YSc2Rh (space group #71) by DFT (r2SCAN) => g(EF) 0.97 per eV per atom
RhTi3Se6 (space group R-3) by DFT (r2SCAN) => average partial charge on rhodium by Bader partitioning 0.25 e, average partial charge on titanium by Bader partitioning 1.63 e, average partial charge on selenium by Bader partitioning -0.85 e
Mg2HfZrRh4 (space group #123) by DFT (r2SCAN) => reflectance at a wavelength of 450 nm 43 %, reflectance at a wavelength of 550 nm 38 %, reflectance at a wavelength of 633 nm 51 %, reflectance at a wavelength of 650 nm 57 %
NpO2(SeO3) (space group #11), 237Np Mössbauer spectrum by r2SCAN+rVV10 => neptunium isomer shift referenced to NpAl2 -43 mm/s
La3Ir2Si2 (space group #63) by DFT (r2SCAN) => main component Vzz of the EFG tensor at Si -2.76 ×10²¹ V/m², asymmetry parameter of the electric field gradient at Si 0.24
Sr3MnN3 (space group #63) by DFT (r2SCAN) => electron effective mass m* 1.00 m0
Sc2Pt2Ga (space group #15) by DFT (r2SCAN) => average partial charge on scandium by Bader partitioning 1.64 e, average partial charge on platinum by Bader partitioning -1.58 e, average partial charge on gallium by Bader partitioning -0.13 e
YIr2Si2 (space group #129) by DFT (r2SCAN) => worst-axis resistivity scaling figure of merit ρ0 × λ 44.6 ×10⁻¹⁶ Ω m²